- InScS$_{3}$ [P2$_{1}$/m, #11], -0.75% [010] uniaxial strain: DD-RSH-CAM calculated energy band gap 3.37 eV
- AlGa$_{2}$InSb$_{2}$As$_{2}$ [Cm, #8], -1% [001] uniaxial strain: DFT (r2SCAN) calculated energy band gap 0.59 eV